Task: estimate the PET-MAD-S 1.6 (machine-learned potential) result for In2GaAs2Sb (Imm2).
Answer: enthalpy of formation -0.33 eV per atom

Task: estimate the DFT (PBE) result for RuVZr (P-62m).
Answer: crystal density 7.966 g cm⁻³, mean distance to the closest neighbouring atom 2.607 Å, lattice parameter a 6.431 Å, lattice constant c 4.247 Å and V–neighbour distance averaged over the 9 closest atoms 2.720 Å

Q: What does vdW-DF give for a freestanding sheet of GaInS2 (R3m) (2 layers) (remark: doubtful)?
A: The E_vac − E_VBM is 6.41 eV.

Q: What does DFT (r2SCAN) give for a neutral Ga antisite on the Sb site (Ga_Sb) (site 2 of 2) in Ga4In2P3Sb3 (Pmm2) (24-atom cell)?
A: The electronic DOS in a window of about ±0.4 eV centered on the Fermi energy is 0.161 states/eV per atom.

Q: What does DFT (PBEsol) give for ReSb4 (P-1)?
A: The lattice parameter a is 6.340 Å, the b-axis length is 7.052 Å, the lattice constant c is 7.099 Å, the crystal density is 8.590 g cm⁻³, the mean distance to the closest neighbouring atom is 2.647 Å and the Re–neighbour distance averaged over the 6 closest atoms is 2.662 Å.

Task: estimate the DFT (PBE) result for the (110) face of indium monoarsenide (17.2 Å film).
Answer: calculated Eg 0.37 eV
Measurements on bulk InAs (zincblende, F-43m) find a band gap of 0.36 eV (300 K, direct).

Q: What does PET-OMat-S (machine-learned potential) give for K4PtNi (R-3m)?
A: The bulk modulus B is 11 GPa.

Task: estimate the DFT (PBE) result for Al substituting for Co (site 2 of 2) in Co3Ni2Si10 (C2/m) (1 in 6).
Answer: electronic DOS in a window of about ±0.4 eV centered on the Fermi energy 0.269 states/eV per atom